Computed values

We ran rVV10 on ZrReSeTe3 in P3m1 and found that its minimum optical phonon frequency ω_min at the Γ point (imaginary modes negative) is 19.38 1/cm. When Li2ZrP2 in P-3m1 is calculated with hybrid DFT (HSE06), the minimum optical phonon frequency ω_min at the Γ point (imaginary modes negative) is 161.4 1/cm. When LaAg2Al3 in P6/mmm is calculated with DFT (PBEsol), the minimum optical phonon frequency ω_min at the Γ point (imaginary modes negative) is 94.27 1/cm, the basal-plane ρe-ph at 300 K is 18.32 μΩ·cm, the phonon contribution to the c-axis resistivity at 300 K is 18.46 μΩ·cm, the electron-phonon interaction constant lambda is 0.313 and the electron mean free path λ (300 K) is 10.72 nm. We ran DFT (PBEsol) on CaMgIn in P4/nmm (at 3 GPa) and found that its minimum optical phonon frequency ω_min at the Γ point (imaginary modes negative) is 74.88 1/cm. When Sr2RuCuSi2 in P-4m2 is calculated with DFT (PBEsol), the minimum optical phonon frequency ω_min at the Γ point (imaginary modes negative) is 93.15 1/cm, the basal-plane ρe-ph at 300 K is 29.66 μΩ·cm, the phonon contribution to the c-axis resistivity at 300 K is 43.17 μΩ·cm, the electron-phonon interaction constant lambda is 0.278 and the electron mean free path λ (300 K) is 7.298 nm. We ran r²SCAN+D3(BJ) on AgGeSeS2 in C2/m ((001) biaxial strain, ε∥ = +3%, ε⊥ = 0) and found that its minimum optical phonon frequency ω_min at the Γ point (imaginary modes negative) is 31.13 1/cm. When CdHfN2 in I-42d is calculated with DFT (PBEsol), the minimum optical phonon frequency ω_min at the Γ point (imaginary modes negative) is 98.24 1/cm, the direction-averaged optical dielectric constant is 6.832, the directionally averaged long-wavelength refractive index is 2.614 and the optical anisotropy Δn (ne − no) is 0.031. When HfZrRu2Sb2 in P-4m2 is calculated with DFT (r2SCAN), the minimum optical phonon frequency ω_min at the Γ point (imaginary modes negative) is 88.17 1/cm. We ran DFT (r2SCAN) on MgCu2SnSe4 in P-42m and found that its minimum optical phonon frequency ω_min at the Γ point (imaginary modes negative) is 50.45 1/cm, its isotropic average of the lattice thermal conductivity tensor at 300 K is 5.167 W/m-K, its 300 K lattice thermal conductivity (LTC) transverse to the c axis is 5.352 W/m-K, its c-axis lattice thermal conductivity at 300 K is 4.795 W/m-K and its isotopically pure lattice thermal conductivity κ_pure at 300 K, averaged over x, y and z is 5.238 W/m-K. We ran PET-OMat-S (machine-learned potential) on La2IrRh in Fm-3m and found that its minimum optical phonon frequency ω_min at the Γ point (imaginary modes negative) is 24.05 1/cm. When HfPtO4 in I41md (lattice parameters set to GePtO4 values) is calculated with DFT (r2SCAN), the minimum optical phonon frequency ω_min at the Γ point (imaginary modes negative) is -199.4 1/cm. When baddeleyite-type NbNO in P21/c (+1% biaxial strain in the (010) plane) is calculated with DFT (PBEsol), the minimum optical phonon frequency ω_min at the Γ point (imaginary modes negative) is 155.5 1/cm, the direction-averaged optical dielectric constant is 10.61 and the directionally averaged long-wavelength refractive index is 3.258.